Simulation summary

Task: estimate the r²SCAN result for V6MnRu5 (Immm, no. 71).
Answer: nearest neighbours (V–Mn) 2.53 Å and nearest neighbours (V–Ru) 2.56 Å

Q: What does r²SCAN give for Sc4Sb3P (Cmmm)?
A: The mean Bader charge (Sc) is 1.61 e, the mean Bader charge (Sb) is -1.54 e and the mean Bader charge (P) is -1.82 e.

Task: estimate the r²SCAN+U+rVV10 result for Ag2HgMnCl6 (R3, no. 146).
Answer: hole mass (in the ab plane) 3.1 m_e and hole mass (along c) 13 m_e

Task: estimate the r²SCAN result for Y3Au4Si4 (Immm, no. 71).
Answer: colour CIELAB (L*) 70, colour CIELAB (a*) -1, colour CIELAB (b*) 2 and colour CIELAB (C*) 2